Simulation summary

Sr3TeS2 (Immm), substitutional nitrogen on the tellurium site (N_Te)
functional: HSE06
transition level above valence band (+1/0): 0.40 eV
transition level below conduction band (+1/0): 2.25 eV
transition level above valence band (0/-1): 1.24 eV
transition level below conduction band (0/-1): 1.41 eV